First-principles data

freestanding (111)-oriented HfO2 thin film 10 cation layers thick, cut from the ferroelectric orthorhombic Pca2_1 phase, polarization along c, 1 F⁻ adsorbed on the positive surface and 1 O replaced by F on the negative surface per 45 Å² cell by r2SCAN+rVV10 (remark: not checked against measurements) => mean bond length of F bound to 1 cation (at the polarization's positive face) 1.94 Å, mean Bader charge of F bound to 1 cation (at the polarization's positive face) -0.73 e, mean bond length of O bound to 2 cations (at the polarization's positive face) 1.98 Å, mean Bader charge of O bound to 2 cations (at the polarization's positive face) -1.24 e, mean bond length of O bound to 3 cations (at the polarization's positive face) 2.15 Å, mean Bader charge of O bound to 3 cations (at the polarization's positive face) -1.33 e